According to vdW-DF-cx, In2Ga2PSb3 in R3m (remark: doubtful: it includes the strain energy of another functional's geometry) has a formation enthalpy of -0.10 eV per atom.
According to SevenNet-l3i5 (machine-learned potential), GaAlNP in P3m1 has a formation enthalpy of -0.56 eV per atom.
According to PET-OMat-S (machine-learned potential), triclinic As3BiIn12P6Sb2 in P1 has a formation enthalpy of -0.15 eV per atom.
At the BLYP level, orthorhombic AlCu2F8In in Immm shows a formation enthalpy of -2.41 eV per atom.
According to DFT-PBE, rhombohedral In4O12Sc3Y in R3 has a formation enthalpy of -2.51 eV per atom.
According to r2SCAN+D4, a two-dimensional (2D) nanosheet of rhombohedral BiSbTe3 in R3m (layer count 1) (remark: doubtful: it includes the strain energy of another functional's geometry) has a formation enthalpy of -0.15 eV per atom.
According to DFT-PBEsol, baddeleyite (zirconium(IV) oxide) has a formation enthalpy of -3.55 eV per atom. When it is measured, the formation enthalpy is -3.78 eV/atom (monoclinic, 298 K).
According to MACE-MPA-0 (machine-learned potential), monoclinic Hf2Se3Te3Zr in Cm (remark: doubtful: it includes the strain energy of another functional's geometry) has a formation enthalpy of -1.09 eV per atom.
At the DFT-PBE level, InVO4 in I41/a (remark: doubtful: it includes the strain energy of another functional's geometry) shows a formation enthalpy of -1.92 eV per atom.
According to DFT-PBE, hexagonal GaO3Sc in P63/mmc (remark: doubtful: it includes the strain energy of another functional's geometry) has a formation enthalpy of -2.64 eV per atom.
At the DFT-PBEsol level, trigonal Mo2O9W in P-3m1 shows a formation enthalpy of -1.99 eV per atom.
At the SevenNet-0 (machine-learned potential) level, cubic Cd3P4Sb2 in P-43m shows a formation enthalpy of 0.19 eV per atom.
At the DFT (LDA) level, monoclinic Mo3S5Se3W in Pm (remark: doubtful: it includes the strain energy of another functional's geometry) shows a formation enthalpy of -0.93 eV per atom.
According to DFT (LDA), monoclinic Al2As2Ga3InSb4 in C2 (remark: doubtful: it includes the strain energy of another functional's geometry) has a formation enthalpy of 0.03 eV per atom.
At the optB88-vdW level, a two-dimensional (2D) nanosheet of monoclinic HfS4Zr in C2/m (layer count 1) shows a formation enthalpy of -1.76 eV per atom.
According to DFT-PBEsol, orthorhombic GeN4Si2 in Imma (remark: doubtful) has a formation enthalpy of -0.72 eV per atom.
At the vdW-DF-C09 level, a sheet of HfSTe in P3m1 (1 layer) shows a formation enthalpy of -1.20 eV per atom.
According to vdW-DF-cx, In3Se2S in Cm (remark: doubtful: it includes the strain energy of another functional's geometry) has a formation enthalpy of -0.50 eV per atom.
At the DFT-r2SCAN level, a two-dimensional (2D) nanosheet of tetragonal tungsten(VI) sulfide in P4/ncc (layer count 1) (remark: doubtful: it includes the strain energy of another functional's geometry) shows a formation enthalpy of -0.38 eV per atom.
According to DFT-PBEsol, tetragonal BaCa8Sr in P4/m has a formation enthalpy of 0.02 eV per atom.
According to revTPSS, monoclinic B2InMnV in C2/m (remark: doubtful: it includes the strain energy of another functional's geometry) has a formation enthalpy of -0.32 eV per atom.
At the DFT-PBEsol level, Si5Ge2CSn2 in Imm2 shows a formation enthalpy of 0.30 eV per atom.
At the DFT-r2SCAN level, orthorhombic Al4O10TiZr in Amm2 shows a formation enthalpy of -3.33 eV per atom.
At the DFT (LDA) level, a sheet of NbSe2 in P63/mmc (1 layer) (remark: doubtful: it includes the strain energy of another functional's geometry) shows a formation enthalpy of -0.83 eV per atom.
According to PET-OMat-S (machine-learned potential), orthorhombic NiSiTi in Pnma has a formation enthalpy of -0.82 eV per atom.
At the TPSS level, HfZrS3O in Amm2 (remark: doubtful: it includes the strain energy of another functional's geometry) shows a formation enthalpy of -1.94 eV per atom.
According to DFT-PBE, Sn3SbAs2 in Immm has a formation enthalpy of -0.02 eV per atom.
According to DFT (LDA), rhombohedral Ga3H2P3 in R3m (remark: doubtful: it includes the strain energy of another functional's geometry) has a formation enthalpy of -0.25 eV per atom.
At the rev-vdW-DF2 level, a two-dimensional (2D) nanosheet of alpha-stannous selenide (layer count 1) shows a formation enthalpy of -0.33 eV per atom.
According to DFT-r2SCAN, rhombohedral magnesium metastannate in R32 has a formation enthalpy of -2.38 eV per atom.
At the DFT-PBE level, testibiopalladite (PdSbTe) (remark: doubtful: it includes the strain energy of another functional's geometry) shows a formation enthalpy of -0.33 eV per atom.
At the DFT (LDA) level, a two-dimensional (2D) nanosheet of orthorhombic tungsten(IV) telluride in Pmn21 (layer count 1) (remark: doubtful: it includes the strain energy of another functional's geometry) shows a formation enthalpy of -0.06 eV per atom.